Computed values

crystal & symmetry & case & functional & remark & result \\
\hline
TiSi2 & Fddd & Ni migration by the vacancy mechanism, on Ti's site, paired with a vacancy of Ti, axes a < b < c & DFT (r2SCAN) & not checked against measurements & solute–vacancy binding energy (positive = attractive) 0.47 eV \\
an O vacancy in amorphous In-Ga-Zn oxide (In:Ga:Zn = 4:1:1) & - & 174-atom sample no. 5, Fermi level at the conduction band minimum, against ½O2 & DD-PBE0 & a learned potential made the glass; not checked against measurements & formation energy of the most favorable site in the 0 charge state 2.61 eV \\
melt-quenched amorphous InGaZnO$_4$ (quench rate 270 K/ps) & - & O atom (bonded to 1 In, 1 Ga and 2 Zn; 1.76 Å from the defect) at an O vacancy (charge +2; the missing O was bonded to 1 In, 1 Ga and 1 Zn; nearest metals Zn at 1.7 Å, In at 2.1 Å, Ga at 2.9 Å, Zn at 3.2 Å and Zn at 3.5 Å) & DFT (r2SCAN) & such values missed their lab check; a learned potential made the glass; includes a lasting rearrangement of the glass & ¹⁷O quadrupolar coupling constant C_Q 2.39 MHz; EFG asymmetry parameter η 0.72 \\
amorphous In-Ga-Zn oxide (In:Ga:Zn = 1:3:2) & - & O atom (bonded to 1 In, 1 Ga and 2 Zn at 1.86 to 2.25 Å), defect-free, quenched sample 7 & DFT (r2SCAN) & such values missed their lab check; a learned potential made the glass & ¹⁷O quadrupolar coupling constant C_Q 3.34 MHz; EFG asymmetry parameter η 0.87 \\
clean (110) surface of molybdenum & - & reaction MoCp2H2 → MoH(C5H5)2* + H* (MoCp2H2 = bis(cyclopentadienyl)dihydridomolybdenum) at a full inhibitor layer of bis(dimethylamino)dimethylsilane (bound by SiMe2(NMe2)2 → SiC6H17N2* + ½ H2; 2.0 per nm²), less one molecule per cell,, 1.54 nm² slab cell, gas phase at 10 Pa & transition-state theory on r2SCAN+rVV10 & not checked against measurements; with estimated vibrations & log₁₀ of the net reaction rate per surface site (s⁻¹) at 150 °C, side reactions ignored 4.2; log₁₀ of the net reaction rate per surface site (s⁻¹) at 250 °C, side reactions ignored 4.2; log₁₀ of the net reaction rate per surface site (s⁻¹) at 350 °C, side reactions ignored 4.1 \\
bare Ru(0001) & - & Hf atom (bonded to 4 F, and to Ru of the surface) of intact adsorbed HfF4, coverage 0.99 per nm² & PBEsol ΔSCF on r2SCAN+rVV10 geometries & not checked against measurements; less sure for a transition metal in a compound & Hf 4f7/2 binding energy shift relative to Hf bonded to 4 F in gas-phase HfF$_4$, with the work function of the adsorbate-free surface added -4.11 eV \\
sublimation Os2(C5HF6N2)2(CO)6(s) → Os2(C5HF6N2)2(CO)6(g) (C5HF6N2 has SMILES FC(F)(F)c1cc(C(F)(F)F)[n-]n1) & - & molecular crystal, space group P$\bar{4}$21m, Z = 2 in the primitive cell & r2SCAN+rVV10//rev-vdW-DF2 & the same calculation in rev-vdW-DF2 missed its lab check on differences between like compounds & E$_{sub}$ (no ZPE or thermal corrections) 150.0 kJ/mol; enthalpy of sublimation at 298 K 145.3 kJ/mol \\
an isolated pair of neutral H and Ni atoms & - & lowest electronic state found, spin-unrestricted & scalar-relativistic r2SCAN & - & expectation value of S² at a separation of 1.2 Å 0.77 \\